DFT results

Task: estimate the TASK result for wolframite InNbO₄.
Answer: calculated electronic band gap 4.38 eV

Task: estimate the HSE result for Zn2Hg2SeTe3 (space group P3m1).
Answer: cell volume per atom 30.7 Å³/atom

Q: What does PET-MAD-S 1.6 (machine-learned potential) give for Ag₃PS₄ (space group Pmn2₁)?
A: The formation energy is -0.30 eV/atom.

Q: What does HSE give for Heusler ZrPd2Al (space group Fm-3m) (+1% biaxial strain in the (001) plane) (remark: doubtful: the k-mesh, or the interpolation on it, may be too coarse)?
A: The DOS within ~0.2 eV of EF is 0.527 states/eV per atom.